DFT results

Crystal & System & Theory & Remark & Result \\
\hline
low-density amorphous InGaZnO4 (5.24 g/cm³) & O atom (bonded to 1 In, 1 Ga and 2 Zn; 3.48 Å from the defect) at interstitial H (charge +1; as a hydroxyl; nearest metals Ga at 2.5 Å, Ga at 2.6 Å, Zn at 2.6 Å, In at 2.7 Å and Ga at 2.9 Å) & HSE06 on r2SCAN geometries & such values missed their lab check; a learned potential made the glass; the sign means little, as η is near 1 & ¹⁷O quadrupole coupling constant (C_Q) 3.32 MHz \\
amorphous In-Ga oxide (In:Ga = 3:1) & O atom (bonded to 4 In; to 3 In without the defect; 2.52 Å from the defect) at interstitial H (charge -1; as H on metal; nearest metals In at 1.9 Å, In at 2.0 Å, Ga at 3.0 Å, In at 3.1 Å and In at 3.4 Å) & LAK on r2SCAN geometries & such values missed their lab check; a learned potential made the glass; usually not the lowest form at this charge; includes a lasting rearrangement of the glass; the sign means little, as η is near 1 & ¹⁷O quadrupole coupling constant (C_Q) 3.03 MHz \\
Ga-Zn-O in the amorphous phase (Ga:Zn at. ratio 5:1) & O atom (bonded to 2 Ga and 1 Zn; 2.14 Å from the defect) at interstitial H (charge -1; as a hydroxyl; nearest metals Ga at 2.5 Å, Ga at 2.6 Å, Ga at 2.6 Å, Ga at 2.7 Å and Ga at 2.8 Å) & HSE06 on r2SCAN geometries & such values missed their lab check; a learned potential made the glass; metals trap two of the electrons, and in HSE06 such forms are almost never as stable as charge +1 & ¹⁷O quadrupole coupling constant (C_Q) 4.00 MHz \\
a-In–Ga–Zn–O with cation ratio In:Ga:Zn = 3:1:2 & O atom (bonded to 3 In and 1 Zn at 1.92 to 2.25 Å), defect-free, quenched sample 6 & HSE06 on r2SCAN geometries & such values missed their lab check; a learned potential made the glass & ¹⁷O quadrupole coupling constant (C_Q) -2.03 MHz \\
amorphous In-Ga oxide (In:Ga = 1:1) & O atom (bonded to 2 In and 2 Ga; to 1 In and 2 Ga without the defect; 2.61 Å from the defect) at an O vacancy (charge +2; the missing O was bonded to 2 In and 1 Ga; nearest metals Ga at 2.5 Å, In at 2.5 Å, In at 2.6 Å, Ga at 2.7 Å and In at 3.4 Å) & LAK on r2SCAN geometries & such values missed their lab check; a learned potential made the glass; the sign means little, as η is near 1 & ¹⁷O quadrupole coupling constant (C_Q) -2.35 MHz \\
a-In–Ga–Zn–O with cation ratio In:Ga:Zn = 2:1:3 & O atom (of a hydroxyl; neighbours Zn at 2.03 Å (which has 4 O), In at 2.16 Å (5 O), In at 2.41 Å (6 O); H at 1.019 Å; 1.02 Å from the defect) at interstitial H (charge +1; as a hydroxyl; nearest metals Zn at 2.4 Å, Zn at 2.4 Å, In at 2.7 Å, In at 2.8 Å and In at 2.8 Å) & r2SCAN & such values missed their lab check; a learned potential made the glass & ¹⁷O quadrupole coupling constant (C_Q) 4.10 MHz; EFG asymmetry parameter η 0.65 \\
amorphous In2O3 & O atom (bonded to 3 In; 2.60 Å from the defect) at interstitial H (charge -1; as H on metal; nearest metals In at 1.9 Å, In at 2.0 Å, In at 2.9 Å, In at 3.1 Å and In at 3.1 Å) & LAK on r2SCAN geometries & such values missed their lab check; a learned potential made the glass; usually not the lowest form at this charge & ¹⁷O quadrupole coupling constant (C_Q) 5.51 MHz \\
In-Ga-O in the amorphous phase (In:Ga at. ratio 2:1) & O atom (bonded to 2 In and 1 Ga; 3.06 Å from the defect) at interstitial H (charge -1; as H on metal; nearest metals In at 1.9 Å, In at 2.0 Å, In at 2.4 Å, Ga at 2.7 Å and Ga at 3.2 Å) & r2SCAN & such values missed their lab check; a learned potential made the glass; usually not the lowest form at this charge & ¹⁷O quadrupole coupling constant (C_Q) 5.09 MHz; EFG asymmetry parameter η 0.46 \\
a-In–Ga–Zn–O with cation ratio In:Ga:Zn = 1:1:4 & O atom (bonded to 4 Zn; 3.59 Å from the defect) at an O vacancy (charge 0; the missing O was bonded to 4 Zn; nearest metals Zn at 1.7 Å, Zn at 1.9 Å, Zn at 1.9 Å, Zn at 3.0 Å and In at 3.4 Å) & HSE06 on r2SCAN geometries & such values missed their lab check; a learned potential made the glass; the sign means little, as η is near 1 & ¹⁷O quadrupole coupling constant (C_Q) -1.29 MHz \\
In-Zn-O in the amorphous phase (In:Zn at. ratio 1:5) & O atom (bonded to 4 Zn; 3.19 Å from the defect) at interstitial H (charge -1; as H on metal; nearest metals Zn at 1.7 Å, Zn at 1.9 Å, Zn at 2.3 Å, Zn at 2.6 Å and Zn at 3.1 Å) & r2SCAN & such values missed their lab check; a learned potential made the glass; usually not the lowest form at this charge & ¹⁷O quadrupole coupling constant (C_Q) -2.01 MHz; EFG asymmetry parameter η 0.55 \\
a-In–Ga–Zn–O with cation ratio In:Ga:Zn = 10:1:1 & O atom (bonded to 3 In at 2.05 to 2.15 Å), defect-free, quenched sample 1 & r2SCAN & such values missed their lab check; a learned potential made the glass & ¹⁷O quadrupole coupling constant (C_Q) 3.56 MHz; EFG asymmetry parameter η 0.68 \\
amorphous Ga2O3 & O atom (bonded to 3 Ga; 3.62 Å from the defect) (the higher in coupling of 2 such) at an O vacancy holding one H (charge -1; as H on metal; the missing O was bonded to 3 Ga; nearest metals Ga at 1.7 Å, Ga at 1.8 Å, Ga at 2.5 Å, Ga at 3.0 Å and Ga at 3.7 Å) & r2SCAN & such values missed their lab check; a learned potential made the glass; metals trap two of the electrons, and in HSE06 such forms are almost never as stable as charge +1; the sign means little, as η is near 1 & ¹⁷O quadrupole coupling constant (C_Q) 3.33 MHz; EFG asymmetry parameter η 0.98 \\
a-In–Ga–Zn–O with cation ratio In:Ga:Zn = 4:2:3 & O atom (bonded to 1 In and 3 Zn at 1.95 to 2.19 Å), defect-free, quenched sample 6 & LAK on r2SCAN geometries & such values missed their lab check; a learned potential made the glass & ¹⁷O quadrupole coupling constant (C_Q) -1.05 MHz \\
In-Zn-O in the amorphous phase (In:Zn at. ratio 1:3) & O atom (bonded to 1 In and 2 Zn; to 1 In and 3 Zn without the defect; 2.56 Å from the defect) at interstitial H (charge -1; as a hydroxyl; nearest metals Zn at 2.2 Å, Zn at 2.4 Å, Zn at 2.4 Å, In at 2.6 Å and Zn at 2.7 Å) & HSE06 on r2SCAN geometries & such values missed their lab check; a learned potential made the glass; it may ionize in a larger cell; metals trap two of the electrons, and in HSE06 such forms are almost never as stable as charge +1; includes a lasting rearrangement of the glass & ¹⁷O quadrupole coupling constant (C_Q) 4.37 MHz \\
amorphous In-Ga-Zn oxide (In:Ga:Zn = 2:2:1) & O atom (bonded to 2 In and 2 Ga; 3.97 Å from the defect) at interstitial H (charge +1; as a hydroxyl; nearest metals Ga at 2.4 Å, In at 2.5 Å, Zn at 2.8 Å, Ga at 2.9 Å and In at 3.4 Å) & HSE06 on r2SCAN geometries & such values missed their lab check; a learned potential made the glass & ¹⁷O quadrupole coupling constant (C_Q) -1.42 MHz \\
a-In–Ga–Zn–O with cation ratio In:Ga:Zn = 3:1:1 & O atom (bonded to 3 In and 1 Ga; 2.60 Å from the defect) at an O vacancy (charge 0; the missing O was bonded to 2 In and 1 Zn; nearest metals In at 2.0 Å, Zn at 2.1 Å, In at 2.6 Å, In at 2.7 Å and Ga at 3.4 Å) & LAK on r2SCAN geometries & such values missed their lab check; a learned potential made the glass; it may ionize in a larger cell & ¹⁷O quadrupole coupling constant (C_Q) 2.70 MHz \\
amorphous In-Ga oxide (In:Ga = 1:2) & O atom (bonded to 1 In and 2 Ga; 2.83 Å from the defect) at interstitial H (charge -1; as H on metal; nearest metals Ga at 1.8 Å, In at 1.9 Å, In at 2.7 Å, Ga at 2.9 Å and Ga at 3.4 Å) & HSE06 on r2SCAN geometries & such values missed their lab check; a learned potential made the glass; usually not the lowest form at this charge & ¹⁷O quadrupole coupling constant (C_Q) 4.44 MHz \\
Ga-Zn-O in the amorphous phase (Ga:Zn at. ratio 1:2) & O atom (bonded to 4 Zn at 1.95 to 2.02 Å), defect-free, quenched sample 2 & LAK on r2SCAN geometries & such values missed their lab check; a learned potential made the glass & ¹⁷O quadrupole coupling constant (C_Q) 3.72 MHz \\
a-In–Ga–Zn–O with cation ratio In:Ga:Zn = 5:1:6 & O atom (bonded to 4 Zn; 3.41 Å from the defect) at an O vacancy (charge 0; the missing O was bonded to 2 In and 2 Zn; nearest metals Zn at 2.1 Å, In at 2.3 Å, Zn at 2.3 Å, In at 2.5 Å and Zn at 2.9 Å) & r2SCAN & such values missed their lab check; a learned potential made the glass; it may ionize in a larger cell & ¹⁷O quadrupole coupling constant (C_Q) 1.67 MHz; EFG asymmetry parameter η 0.28 \\
a-In–Ga–Zn–O with cation ratio In:Ga:Zn = 2:1:1 & O atom (bonded to 2 In and 1 Zn at 1.96 to 2.07 Å), defect-free, quenched sample 2 & r2SCAN with semicore states & such values missed their lab check; a learned potential made the glass & ¹⁷O quadrupole coupling constant (C_Q) 5.14 MHz \\
amorphous In-Ga-Zn oxide (In:Ga:Zn = 5:1:3) & O atom (bonded to 4 In at 2.16 to 2.30 Å), defect-free, quenched sample 2 & HSE06 on r2SCAN geometries & such values missed their lab check; a learned potential made the glass; the sign means little, as η is near 1 & ¹⁷O quadrupole coupling constant (C_Q) -1.68 MHz \\
a-In–Ga–Zn–O with cation ratio In:Ga:Zn = 1:3:2 & O atom (bonded to 2 Ga and 1 Zn; 3.35 Å from the defect) at an O vacancy (charge +2; the missing O was bonded to 1 In, 1 Ga and 1 Zn; nearest metals Zn at 2.4 Å, In at 2.9 Å, Ga at 3.2 Å, Ga at 3.3 Å and Ga at 3.4 Å) & LAK on r2SCAN geometries & such values missed their lab check; a learned potential made the glass & ¹⁷O quadrupole coupling constant (C_Q) 6.09 MHz \\
In-Zn-O in the amorphous phase (In:Zn at. ratio 1:1) & O atom (bonded to 3 In and 1 Zn; 3.63 Å from the defect) at an O vacancy holding two H (charge +2; as one H on metal and a hydroxyl; the missing O was bonded to 2 In and 1 Zn; nearest metals Zn at 1.9 Å, In at 2.0 Å, In at 2.3 Å, In at 3.2 Å and In at 3.4 Å) & LAK on r2SCAN geometries & such values missed their lab check; a learned potential made the glass & ¹⁷O quadrupole coupling constant (C_Q) 1.60 MHz \\